Calculated properties

| compound | symmetry | theory | mean Bader effective charge QB of C [e] | mean Bader effective charge QB of H [e] | mean Bader effective charge QB of O [e] | mean Bader effective charge QB of N [e] |
|---|---|---|---|---|---|---|
| C19H15NO4 | P-1 | r2SCAN+rVV10 | 0.26 | 0.08 | -1.20 | -1.27 |